Computed values

Crystal & Space group & Method & Result \\
\hline
rhombohedral Ba₂Ca(BO₃)₂ & R-3m & r2SCAN & formation energy per atom -3.10 eV atom⁻¹ \\
orthorhombic PbSnS₂ & Pmc2₁ & AMSET without the carriers' screening of phonons (r2SCAN's bands fitted to HSE06's, with spin-orbit coupling) & hole mobility at 600 K (AMSET) 24 cm² V⁻¹ s⁻¹; AMSET-calculated p-type power factor maximized over carrier concentration at 600 K 5.4 μW/(cm K²); S (AMSET, p = 10¹⁹ cm⁻³, T = 600 K) 301 μV/K; maximum p-type thermoelectric figure of merit at 600 K (assumed κ_L) 0.27; hole mobility μ_h at 600 K along the second-highest-mobility axis (AMSET) 25 cm² V⁻¹ s⁻¹; intrinsic hole–polar-phonon scattering rate at 600 K 143.9 per ps \\
rhombohedral Hf₄ZnC₂N & R-3m & r2SCAN, quasi-harmonic to first order & average linear CTE at 300 K (r2SCAN) 7.5 ×10⁻⁶ K⁻¹; r2SCAN average linear TEC in the range 300–1000 K 8.5 ×10⁻⁶ K⁻¹; r2SCAN-calculated mean Grüneisen constant at 300 K 1.56; isochoric temperature derivative of pressure at 300 K from r2SCAN 3.80 MPa/K \\
orthorhombic TlTeF₅ & Pnma & r2SCAN+rVV10 & crystallographic density D_x 6.08 g/cm³; E_compound − E_competing phases -86 meV/atom; E_coh 3.58 eV atom⁻¹ \\